Relaxed structures from a DFT study of Mg substituting for Rh at the Σ5 (310)[001] symmetric tilt grain boundary in CsCl-type RhAl

They can include metastable forms and reference structures, such as a clean host or a free molecule. Learned potentials proposed many of the starting structures, and made any amorphous part.

A periodic cell (Al78MgRh77), relaxed in r2SCAN with the first 24 atoms held:
156
Lattice="8.9356 0 0 0 9.419 0 0 0 25.4271" pbc="T T T"
Rh 0 4.357 0
Rh 2.979 4.357 0
Rh 5.957 4.357 0
Al 1.489 8.92 0
Al 4.468 8.92 0
Al 7.446 8.92 0
Rh 0 1.324 1.293
Rh 2.979 1.324 1.293
Rh 5.957 1.324 1.293
Al 1.489 6.071 1.302
Al 4.468 6.071 1.302
Al 7.446 6.071 1.302
Al 1.489 3.238 1.938
Al 4.468 3.238 1.938
Al 7.446 3.238 1.938
Al 1.489 3.238 23.49
Al 4.468 3.238 23.49
Al 7.446 3.238 23.49
Rh 0 1.324 24.134
Rh 2.979 1.324 24.134
Rh 5.957 1.324 24.134
Al 1.489 6.071 24.125
Al 4.468 6.071 24.125
Al 7.446 6.071 24.125
Rh 0 7.956 2.08
Rh 2.978 7.955 2.076
Rh 5.958 7.955 2.076
Al 4.468 0.434 3.05
Al 1.489 0.434 3.051
Al 7.446 0.434 3.051
Rh -0.001 5.091 3.054
Rh 2.978 5.094 3.057
Rh 5.957 5.093 3.057
Rh 0 2.333 4.02
Rh 2.977 2.334 4.014
Rh 5.958 2.334 4.015
Al 1.488 7.041 3.965
Al 4.467 7.041 3.964
Al 7.447 7.041 3.965
Al 1.488 4.179 4.944
Al 4.467 4.179 4.942
Al 7.446 4.178 4.944
Rh 2.977 8.911 4.948
Rh 5.958 8.91 4.948
Rh -0.001 8.91 4.957
Al 1.49 1.389 5.865
Al 4.467 1.393 5.853
Al 7.444 1.389 5.865
Rh -0.001 6.084 5.863
Rh 2.975 6.084 5.857
Rh 5.96 6.084 5.857
Rh 2.978 3.263 6.841
Rh 5.956 3.263 6.841
Al 1.483 7.959 6.833
Al 4.467 7.962 6.821
Al 7.452 7.959 6.833
Rh -0.001 3.267 6.854
Rh 2.989 0.44 7.74
Rh 5.946 0.44 7.74
Al 4.467 5.164 7.746
Rh -0.001 0.44 7.753
Al 1.485 5.172 7.755
Al 7.449 5.172 7.755
Al 1.487 2.308 8.74
Al 4.467 2.282 8.737
Al 7.448 2.308 8.74
Rh 2.981 7.017 8.682
Rh 5.953 7.017 8.682
Rh 8.935 7.048 8.776
Rh 2.995 4.222 9.625
Rh 5.939 4.222 9.625
Rh -0.001 4.264 9.646
Al 1.531 8.959 9.597
Al 7.403 8.959 9.597
Al 4.467 8.907 9.689
Rh -0.001 1.343 10.634
Rh 2.976 1.394 10.655
Rh 5.958 1.394 10.654
Al 1.593 6.018 10.672
Al 7.34 6.018 10.672
Al 4.468 6.152 10.769
Al 1.483 3.287 11.418
Al 4.466 3.307 11.426
Al 7.451 3.287 11.418
Rh 2.891 8.022 11.408
Rh 6.042 8.024 11.408
Mg 8.934 7.958 11.644
Al 4.469 0.501 12.73
Rh 0.001 5.073 12.655
Rh 2.977 5.068 12.695
Rh 5.959 5.067 12.696
Al 1.521 0.626 12.804
Al 7.417 0.627 12.804
Al 1.5 3.399 14.03
Al 4.47 3.396 14.035
Al 7.441 3.399 14.03
Rh 2.968 8.152 14.002
Rh 5.976 8.151 14.002
Rh 0.004 8.204 14.057
Al 1.48 6.223 14.624
Al 4.47 6.229 14.63
Al 7.461 6.223 14.625
Rh 0.003 1.531 14.84
Rh 2.989 1.509 14.826
Rh 5.954 1.509 14.826
Rh 0.002 4.366 15.775
Rh 2.981 4.365 15.784
Rh 5.959 4.365 15.784
Al 1.508 9.029 15.807
Al 4.471 9.008 15.777
Al 7.434 9.029 15.808
Al 1.495 2.412 16.707
Al 4.47 2.412 16.708
Al 7.446 2.412 16.707
Rh 0.003 7.098 16.741
Rh 2.981 7.107 16.735
Rh 5.96 7.108 16.735
Rh 0.002 0.52 17.685
Rh 2.985 0.522 17.685
Rh 5.955 0.522 17.685
Al 1.492 5.251 17.671
Al 4.47 5.253 17.67
Al 7.448 5.251 17.671
Rh 0.002 3.34 18.587
Rh 2.98 3.34 18.588
Rh 5.959 3.339 18.588
Al 1.49 8.029 18.592
Al 4.469 8.028 18.591
Al 7.449 8.029 18.592
Al 1.491 1.445 19.564
Al 4.469 1.446 19.566
Al 7.447 1.445 19.564
Rh 0.001 6.14 19.578
Rh 2.979 6.142 19.573
Rh 5.958 6.142 19.573
Al 1.49 4.229 20.487
Al 4.469 4.23 20.486
Al 7.447 4.229 20.486
Rh 0.001 8.956 20.478
Rh 2.979 8.957 20.477
Rh 5.958 8.957 20.477
Rh 0 2.37 21.412
Rh 2.978 2.371 21.413
Rh 5.957 2.371 21.413
Al 1.49 7.076 21.463
Al 4.468 7.076 21.462
Al 7.447 7.076 21.463
Al 1.49 0.458 22.372
Al 4.468 0.458 22.371
Al 7.446 0.458 22.371
Rh 0 5.115 22.374
Rh 2.979 5.117 22.373
Rh 5.957 5.117 22.372
Rh -0.001 7.968 23.354
Rh 2.978 7.968 23.353
Rh 5.957 7.968 23.353

A periodic cell (Al78MgRh77), relaxed in r2SCAN with the first 24 atoms held:
156
Lattice="8.9356 0 0 0 9.419 0 0 0 25.4271" pbc="T T T"
Rh 0 4.357 0
Rh 2.979 4.357 0
Rh 5.957 4.357 0
Al 1.489 8.92 0
Al 4.468 8.92 0
Al 7.446 8.92 0
Rh 0 1.324 1.293
Rh 2.979 1.324 1.293
Rh 5.957 1.324 1.293
Al 1.489 6.071 1.302
Al 4.468 6.071 1.302
Al 7.446 6.071 1.302
Al 1.489 3.238 1.938
Al 4.468 3.238 1.938
Al 7.446 3.238 1.938
Al 1.489 3.238 23.49
Al 4.468 3.238 23.49
Al 7.446 3.238 23.49
Rh 0 1.324 24.134
Rh 2.979 1.324 24.134
Rh 5.957 1.324 24.134
Al 1.489 6.071 24.125
Al 4.468 6.071 24.125
Al 7.446 6.071 24.125
Rh 0 7.962 2.068
Rh 2.978 7.961 2.068
Rh 5.958 7.961 2.068
Al 1.488 0.447 3.046
Al 4.468 0.446 3.046
Al 7.447 0.447 3.046
Rh -0.001 5.104 3.049
Rh 2.978 5.103 3.048
Rh 5.957 5.103 3.048
Rh 0 2.349 4.004
Rh 2.978 2.351 4.009
Rh 5.956 2.351 4.01
Al 1.488 7.059 3.955
Al 4.468 7.06 3.954
Al 7.446 7.059 3.955
Al 1.488 4.199 4.932
Al 4.467 4.2 4.936
Al 7.446 4.199 4.932
Rh -0.001 8.937 4.94
Rh 2.977 8.937 4.935
Rh 5.958 8.938 4.935
Rh -0.001 6.112 5.836
Rh 2.978 6.111 5.836
Rh 5.956 6.111 5.836
Al 1.488 1.416 5.86
Al 4.467 1.416 5.86
Al 7.446 1.416 5.86
Rh 2.978 3.296 6.832
Rh 5.956 3.296 6.832
Rh 8.935 3.292 6.818
Al 1.491 8.005 6.808
Al 4.467 8.011 6.796
Al 7.443 8.005 6.809
Rh 2.977 0.479 7.741
Rh 5.957 0.479 7.741
Al 1.487 5.2 7.73
Al 4.467 5.206 7.731
Al 7.447 5.2 7.73
Rh 8.935 0.483 7.752
Rh 2.991 7.074 8.646
Rh 5.942 7.074 8.646
Rh 8.934 7.074 8.637
Al 4.467 2.342 8.725
Al 1.48 2.355 8.734
Al 7.454 2.355 8.733
Rh 2.991 4.301 9.614
Rh 5.943 4.301 9.615
Rh 8.934 4.309 9.619
Al 4.467 8.961 9.649
Al 1.483 8.989 9.653
Al 7.45 8.989 9.654
Rh 2.988 1.442 10.619
Rh 5.944 1.441 10.619
Al 1.556 6.203 10.566
Al 7.377 6.203 10.566
Rh 8.934 1.49 10.677
Al 4.467 6.165 10.774
Al 1.529 3.346 11.395
Al 7.402 3.344 11.396
Al 4.466 3.36 11.413
Rh 8.934 8.026 11.374
Rh 2.974 8.076 11.413
Rh 5.959 8.075 11.414
Al 1.462 0.451 12.715
Al 4.468 0.496 12.715
Al 7.473 0.452 12.715
Rh 2.907 5.072 12.717
Rh 6.026 5.071 12.719
Mg 8.934 5.571 12.716
Al 1.532 3.347 14.036
Al 7.407 3.346 14.036
Al 4.47 3.361 14.018
Rh 2.977 8.076 14.013
Rh 5.964 8.075 14.013
Rh 0.002 8.027 14.054
Al 4.469 6.168 14.656
Rh 2.992 1.443 14.81
Rh 5.949 1.442 14.81
Rh 0.003 1.49 14.753
Al 1.558 6.205 14.863
Al 7.381 6.205 14.864
Rh 0.002 4.309 15.812
Rh 2.993 4.301 15.814
Rh 5.946 4.301 15.815
Al 1.487 8.989 15.774
Al 4.47 8.96 15.778
Al 7.453 8.989 15.775
Al 4.469 2.343 16.704
Al 1.482 2.356 16.696
Al 7.456 2.356 16.696
Rh 0.002 7.075 16.792
Rh 2.994 7.076 16.783
Rh 5.946 7.076 16.783
Rh 0.001 0.484 17.676
Rh 2.979 0.48 17.687
Rh 5.959 0.48 17.687
Al 1.489 5.201 17.699
Al 4.469 5.207 17.697
Al 7.449 5.201 17.699
Rh 0.001 3.293 18.611
Rh 2.98 3.297 18.596
Rh 5.958 3.297 18.596
Al 1.494 8.006 18.62
Al 4.469 8.011 18.632
Al 7.445 8.006 18.62
Al 1.489 1.417 19.568
Al 4.468 1.417 19.568
Al 7.448 1.417 19.568
Rh 0.001 6.112 19.592
Rh 2.98 6.112 19.592
Rh 5.957 6.112 19.593
Al 1.489 4.199 20.496
Al 4.468 4.2 20.493
Al 7.447 4.199 20.496
Rh 0.001 8.937 20.488
Rh 2.978 8.937 20.493
Rh 5.959 8.937 20.493
Rh 0 2.349 21.423
Rh 2.979 2.35 21.418
Rh 5.956 2.35 21.418
Al 1.489 7.059 21.472
Al 4.468 7.059 21.474
Al 7.447 7.059 21.472
Al 1.489 0.448 22.381
Al 4.468 0.447 22.381
Al 7.447 0.448 22.381
Rh 0 5.104 22.379
Rh 2.979 5.103 22.38
Rh 5.957 5.103 22.38
Rh 2.977 7.961 23.359
Rh 5.957 7.962 23.359
Rh 8.935 7.961 23.358

A periodic cell (Al78MgRh77), relaxed in r2SCAN with the first 24 atoms held:
156
Lattice="8.9356 0 0 0 9.419 0 0 0 25.4271" pbc="T T T"
Rh 0 4.357 0
Rh 2.979 4.357 0
Rh 5.957 4.357 0
Al 1.489 8.92 0
Al 4.468 8.92 0
Al 7.446 8.92 0
Rh 0 1.324 1.293
Rh 2.979 1.324 1.293
Rh 5.957 1.324 1.293
Al 1.489 6.071 1.302
Al 4.468 6.071 1.302
Al 7.446 6.071 1.302
Al 1.489 3.238 1.938
Al 4.468 3.238 1.938
Al 7.446 3.238 1.938
Al 1.489 3.238 23.49
Al 4.468 3.238 23.49
Al 7.446 3.238 23.49
Rh 0 1.324 24.134
Rh 2.979 1.324 24.134
Rh 5.957 1.324 24.134
Al 1.489 6.071 24.125
Al 4.468 6.071 24.125
Al 7.446 6.071 24.125
Rh 0 7.965 2.071
Rh 2.978 7.966 2.076
Rh 5.957 7.966 2.076
Al 1.489 0.454 3.054
Al 4.467 0.454 3.054
Al 7.446 0.454 3.054
Rh -0.001 5.112 3.056
Rh 2.976 5.112 3.052
Rh 5.958 5.112 3.053
Rh -0.001 2.363 4.021
Rh 2.976 2.362 4.011
Rh 5.958 2.362 4.011
Al 1.488 7.07 3.963
Al 4.467 7.071 3.964
Al 7.447 7.07 3.963
Al 1.488 4.22 4.941
Al 4.467 4.221 4.926
Al 7.447 4.22 4.941
Rh -0.001 8.949 4.953
Rh 2.976 8.952 4.955
Rh 5.958 8.952 4.954
Rh 2.975 6.133 5.848
Rh 5.958 6.133 5.848
Al 1.484 1.432 5.869
Al 4.467 1.436 5.86
Al 7.449 1.432 5.869
Rh 8.935 6.133 5.859
Rh 2.983 3.324 6.822
Rh 5.95 3.324 6.822
Al 1.486 8.023 6.832
Al 4.467 8.02 6.83
Al 7.447 8.023 6.832
Rh 8.934 3.328 6.851
Al 4.467 5.227 7.721
Rh 2.984 0.509 7.755
Rh 5.949 0.509 7.755
Rh 8.934 0.533 7.794
Al 1.48 5.236 7.76
Al 7.453 5.236 7.76
Al 1.523 2.421 8.701
Al 7.41 2.421 8.701
Rh 2.99 7.075 8.681
Rh 5.942 7.075 8.681
Rh 8.934 7.095 8.692
Al 4.466 2.376 8.753
Rh 2.999 4.35 9.613
Rh 5.935 4.35 9.614
Al 1.547 8.931 9.593
Al 7.385 8.931 9.593
Rh 8.935 4.325 9.684
Al 4.466 9.016 9.664
Rh 2.904 1.501 10.638
Rh 6.026 1.501 10.637
Mg -0.001 1.402 10.792
Al 1.478 6.223 10.799
Al 4.467 6.199 10.804
Al 7.455 6.222 10.799
Al 4.466 3.371 11.412
Al 1.615 3.505 11.422
Al 7.318 3.502 11.422
Rh 2.979 8.124 11.418
Rh 5.953 8.124 11.418
Rh 8.933 8.216 11.391
Al 4.469 0.5 12.731
Rh 0 5 12.747
Rh 2.996 5.115 12.783
Rh 5.94 5.114 12.783
Al 1.614 0.406 12.873
Al 7.323 0.407 12.872
Al 1.507 3.284 14.005
Al 4.471 3.316 14.02
Al 7.434 3.283 14.005
Rh 0.003 8.031 14
Rh 3.008 8.029 14.042
Rh 5.935 8.029 14.043
Al 1.488 6.134 14.685
Al 4.47 6.123 14.739
Al 7.452 6.134 14.685
Rh 0.003 1.401 14.777
Rh 3 1.416 14.845
Rh 5.942 1.416 14.846
Rh 0.002 4.26 15.773
Rh 2.976 4.263 15.795
Rh 5.964 4.263 15.796
Al 1.494 8.921 15.777
Al 4.471 8.928 15.811
Al 7.447 8.921 15.777
Al 1.487 2.321 16.697
Al 4.47 2.333 16.724
Al 7.453 2.321 16.697
Rh 0.002 7.028 16.744
Rh 2.979 7.025 16.764
Rh 5.962 7.025 16.764
Rh 2.977 0.448 17.69
Rh 5.962 0.448 17.691
Rh 0.002 0.451 17.665
Al 1.488 5.176 17.674
Al 4.469 5.176 17.682
Al 7.451 5.176 17.674
Rh 0.002 3.275 18.582
Rh 2.977 3.276 18.591
Rh 5.962 3.276 18.592
Al 1.489 7.971 18.604
Al 4.469 7.97 18.61
Al 7.45 7.971 18.604
Al 1.489 1.395 19.563
Al 4.469 1.395 19.567
Al 7.449 1.395 19.563
Rh 0.001 6.09 19.576
Rh 2.978 6.088 19.583
Rh 5.959 6.088 19.583
Al 1.489 4.186 20.489
Al 4.469 4.185 20.489
Al 7.448 4.186 20.489
Rh 0.001 8.918 20.476
Rh 2.979 8.916 20.485
Rh 5.959 8.916 20.485
Rh 0 2.338 21.41
Rh 2.978 2.338 21.413
Rh 5.958 2.338 21.413
Al 1.49 7.045 21.465
Al 4.468 7.045 21.465
Al 7.447 7.045 21.465
Al 1.49 0.439 22.377
Al 4.468 0.439 22.378
Al 7.447 0.439 22.377
Rh 0 5.096 22.374
Rh 2.978 5.095 22.377
Rh 5.957 5.095 22.376
Rh 0 7.958 23.353
Rh 2.978 7.957 23.354
Rh 5.957 7.957 23.354

A periodic cell (Al78MgRh77), relaxed in r2SCAN with the first 24 atoms held:
156
Lattice="8.9356 0 0 0 9.419 0 0 0 25.4271" pbc="T T T"
Rh 0 4.357 0
Rh 2.979 4.357 0
Rh 5.957 4.357 0
Al 1.489 8.92 0
Al 4.468 8.92 0
Al 7.446 8.92 0
Rh 0 1.324 1.293
Rh 2.979 1.324 1.293
Rh 5.957 1.324 1.293
Al 1.489 6.071 1.302
Al 4.468 6.071 1.302
Al 7.446 6.071 1.302
Al 1.489 3.238 1.938
Al 4.468 3.238 1.938
Al 7.446 3.238 1.938
Al 1.489 3.238 23.49
Al 4.468 3.238 23.49
Al 7.446 3.238 23.49
Rh 0 1.324 24.134
Rh 2.979 1.324 24.134
Rh 5.957 1.324 24.134
Al 1.489 6.071 24.125
Al 4.468 6.071 24.125
Al 7.446 6.071 24.125
Rh 0 7.963 2.075
Rh 2.977 7.963 2.071
Rh 5.959 7.963 2.071
Al 1.488 0.446 3.055
Al 4.468 0.447 3.055
Al 7.447 0.446 3.055
Rh -0.001 5.108 3.057
Rh 2.978 5.104 3.053
Rh 5.957 5.105 3.053
Al 4.467 7.07 3.95
Rh -0.001 2.351 4.007
Rh 2.978 2.352 4.016
Rh 5.956 2.352 4.016
Al 1.488 7.064 3.963
Al 7.447 7.064 3.964
Al 1.484 4.198 4.941
Al 4.467 4.201 4.942
Al 7.45 4.198 4.941
Rh -0.001 8.938 4.956
Rh 2.977 8.936 4.952
Rh 5.957 8.936 4.952
Rh -0.001 6.119 5.85
Rh 2.992 6.12 5.837
Rh 5.942 6.12 5.837
Al 1.481 1.424 5.867
Al 4.467 1.413 5.866
Al 7.452 1.424 5.867
Rh 2.984 3.297 6.843
Rh 5.95 3.297 6.843
Al 1.479 7.999 6.848
Al 4.467 7.989 6.838
Al 7.455 7.999 6.848
Rh 8.935 3.321 6.871
Rh 2.983 0.469 7.749
Rh 5.951 0.468 7.749
Al 1.551 5.237 7.677
Al 7.382 5.237 7.677
Rh 8.934 0.488 7.753
Al 4.467 5.202 7.786
Al 1.522 2.311 8.725
Al 7.41 2.31 8.724
Al 4.467 2.38 8.749
Rh 8.934 7.006 8.712
Rh 2.977 7.064 8.703
Rh 5.956 7.064 8.703
Mg 8.934 4.382 9.632
Al 4.466 8.984 9.637
Rh 2.922 4.319 9.666
Rh 6.011 4.32 9.667
Al 1.478 8.963 9.657
Al 7.455 8.963 9.657
Rh 2.982 1.467 10.632
Rh 5.949 1.467 10.632
Rh 8.934 1.465 10.63
Al 4.466 6.176 10.793
Al 1.563 6.226 10.892
Al 7.37 6.226 10.893
Al 4.465 3.374 11.402
Rh 3.001 8.143 11.428
Rh 5.931 8.143 11.429
Rh 8.934 8.083 11.424
Al 1.521 3.303 11.491
Al 7.411 3.303 11.491
Al 1.479 0.496 12.722
Al 4.468 0.523 12.739
Al 7.458 0.496 12.722
Rh -0.001 5.064 12.752
Rh 2.984 5.063 12.763
Rh 5.95 5.062 12.763
Al 4.469 3.339 14.028
Rh 0.003 8.083 14.016
Rh 2.98 8.086 14.016
Rh 5.962 8.086 14.016
Al 1.477 3.356 14.065
Al 7.463 3.356 14.065
Al 1.49 6.174 14.683
Al 4.469 6.175 14.679
Al 7.448 6.174 14.683
Rh 0.003 1.445 14.811
Rh 2.98 1.451 14.804
Rh 5.961 1.451 14.804
Rh 0.002 4.308 15.822
Rh 2.984 4.306 15.798
Rh 5.955 4.306 15.797
Al 1.492 8.963 15.78
Al 4.47 8.964 15.777
Al 7.448 8.963 15.781
Al 1.49 2.352 16.705
Al 4.469 2.351 16.696
Al 7.449 2.352 16.705
Rh 0.002 7.065 16.752
Rh 2.981 7.062 16.751
Rh 5.959 7.062 16.751
Rh 0.002 0.476 17.682
Rh 2.98 0.478 17.679
Rh 5.958 0.478 17.679
Al 1.494 5.211 17.685
Al 4.469 5.211 17.681
Al 7.445 5.211 17.685
Rh 0.002 3.299 18.595
Rh 2.981 3.3 18.587
Rh 5.957 3.3 18.586
Al 1.491 7.997 18.601
Al 4.469 7.997 18.6
Al 7.447 7.997 18.601
Al 1.49 1.416 19.563
Al 4.469 1.415 19.561
Al 7.447 1.416 19.563
Rh 0.001 6.112 19.581
Rh 2.98 6.112 19.582
Rh 5.957 6.112 19.582
Al 1.49 4.202 20.488
Al 4.468 4.202 20.488
Al 7.447 4.202 20.488
Rh 0.001 8.934 20.481
Rh 2.979 8.934 20.48
Rh 5.958 8.934 20.48
Rh 0 2.351 21.414
Rh 2.979 2.351 21.412
Rh 5.957 2.35 21.412
Al 1.49 7.059 21.466
Al 4.468 7.059 21.466
Al 7.447 7.059 21.466
Al 1.489 0.447 22.375
Al 4.468 0.447 22.375
Al 7.447 0.447 22.375
Rh 0 5.104 22.374
Rh 2.979 5.103 22.376
Rh 5.957 5.103 22.375
Rh -0.001 7.962 23.355
Rh 2.978 7.962 23.354
Rh 5.956 7.962 23.354

A slab (Al78MgRh77), relaxed in r2SCAN with the first 24 atoms held:
156
Lattice="8.9356 0 0 0 9.419 0 0 0 38.47" pbc="T T F"
Al 1.491 3.22 15.878
Al 4.47 3.22 15.878
Al 7.448 3.22 15.878
Rh 0.002 1.298 16.538
Rh 2.98 1.298 16.538
Rh 5.959 1.298 16.538
Al 1.491 6.065 16.52
Al 4.47 6.065 16.52
Al 7.448 6.065 16.52
Rh 0.002 4.334 17.822
Rh 2.98 4.334 17.822
Rh 5.959 4.334 17.822
Al 1.491 8.882 17.813
Al 4.47 8.882 17.813
Al 7.448 8.882 17.813
Rh 0.002 1.294 19.109
Rh 2.98 1.294 19.109
Rh 5.959 1.294 19.109
Al 1.491 6.041 19.126
Al 4.47 6.041 19.126
Al 7.448 6.041 19.126
Al 1.491 3.213 19.758
Al 4.47 3.213 19.758
Al 7.448 3.213 19.758
Al 1.491 3.14 6.488
Al 4.482 3.178 6.495
Al 7.437 3.178 6.495
Mg 1.491 6.152 7.122
Rh 2.99 1.393 7.344
Rh 5.959 1.367 7.337
Rh 8.929 1.393 7.344
Al 1.491 8.948 8.146
Al 4.468 8.886 8.096
Al 7.45 8.885 8.096
Rh 2.986 4.25 8.169
Rh 5.96 4.234 8.194
Rh 8.932 4.249 8.17
Al 1.491 2.375 9.121
Al 4.484 2.363 9.124
Al 7.433 2.363 9.124
Rh -0.001 7.109 9.114
Rh 2.982 7.11 9.115
Rh 5.958 7.113 9.133
Al 1.491 5.212 10.011
Al 4.468 5.227 9.977
Al 7.449 5.228 9.977
Rh 2.984 0.476 10.089
Rh 5.958 0.48 10.088
Rh 8.933 0.475 10.089
Al 1.491 7.98 10.95
Rh 0 3.308 10.997
Rh 2.982 3.308 10.997
Rh 5.959 3.311 11.009
Al 4.481 7.983 10.956
Al 7.436 7.983 10.956
Al 1.491 1.41 11.939
Al 4.471 1.412 11.943
Al 7.446 1.412 11.943
Rh 0 6.099 11.97
Rh 2.982 6.099 11.971
Rh 5.959 6.093 11.978
Al 1.491 4.202 12.871
Al 4.469 4.202 12.873
Al 7.448 4.202 12.873
Rh 0.001 8.922 12.862
Rh 2.98 8.922 12.862
Rh 5.959 8.923 12.866
Rh 0.002 2.343 13.816
Rh 2.979 2.343 13.816
Rh 5.958 2.343 13.82
Al 1.491 7.047 13.835
Al 4.47 7.046 13.837
Al 7.448 7.046 13.837
Al 1.491 0.435 14.753
Al 4.468 0.436 14.754
Al 7.449 0.436 14.754
Rh 0.002 5.09 14.778
Rh 2.98 5.09 14.779
Rh 5.959 5.09 14.782
Rh 0.002 7.95 15.736
Rh 2.98 7.95 15.736
Rh 5.959 7.951 15.737
Rh 0.001 7.934 19.903
Rh 2.98 7.934 19.904
Rh 5.958 7.934 19.904
Al 1.491 0.421 20.873
Al 4.469 0.421 20.873
Al 7.448 0.421 20.873
Rh 0.001 5.077 20.885
Rh 2.98 5.079 20.887
Rh 5.958 5.079 20.887
Rh 0.001 2.323 21.84
Rh 2.98 2.324 21.839
Rh 5.959 2.323 21.839
Al 1.49 7.028 21.795
Al 4.469 7.028 21.796
Al 7.448 7.028 21.795
Al 1.491 4.176 22.771
Al 4.47 4.176 22.773
Al 7.449 4.176 22.771
Rh 0.002 8.91 22.784
Rh 2.98 8.91 22.782
Rh 5.96 8.91 22.781
Al 1.49 1.391 23.69
Al 4.47 1.391 23.689
Al 7.449 1.391 23.69
Rh 0.002 6.083 23.697
Rh 2.979 6.086 23.7
Rh 5.96 6.086 23.7
Al 1.49 7.977 24.649
Al 4.47 7.978 24.648
Al 7.45 7.977 24.649
Rh 0.002 3.262 24.669
Rh 2.978 3.263 24.663
Rh 5.962 3.263 24.663
Rh 0.002 0.46 25.61
Rh 2.976 0.461 25.594
Rh 5.963 0.461 25.593
Al 1.489 5.152 25.6
Al 4.47 5.154 25.596
Al 7.45 5.152 25.6
Rh 0.002 7.05 26.532
Rh 2.976 7.05 26.521
Rh 5.963 7.05 26.52
Al 1.484 2.331 26.583
Al 4.47 2.337 26.56
Al 7.455 2.331 26.583
Rh 0.002 4.204 27.474
Rh 2.978 4.205 27.452
Rh 5.962 4.205 27.453
Al 1.483 8.971 27.483
Al 4.47 8.974 27.46
Al 7.457 8.971 27.483
Al 1.484 6.106 28.415
Al 4.47 6.091 28.398
Al 7.455 6.106 28.415
Rh 2.987 1.452 28.492
Rh 5.954 1.452 28.492
Rh 0.003 1.452 28.576
Rh 2.987 8.015 29.264
Rh 5.954 8.014 29.264
Rh 0.002 8.068 29.37
Al 1.486 3.341 29.504
Al 4.47 3.323 29.48
Al 7.454 3.341 29.504
Rh 2.986 5.214 30.189
Rh 5.953 5.214 30.189
Rh 0.002 5.266 30.226
Al 1.561 0.399 30.313
Al 4.47 0.418 30.315
Al 7.38 0.399 30.312
Al 4.47 6.947 31.197
Al 1.532 6.981 31.174
Al 7.408 6.98 31.174
Rh 2.994 8.767 31.978
Rh 5.948 8.767 31.977
